tetragonal ordered Na₀.₅Li₀.₅LaTi₂O₆ (I4/mmm) / vdW-DF2 (remark: doubtful: it includes the strain energy of another functional's geometry) / mixing energy relative to NaLaTi₂O₆ and LiLaTi₂O₆ in the P4/mmm structure: 0.058 meV per atom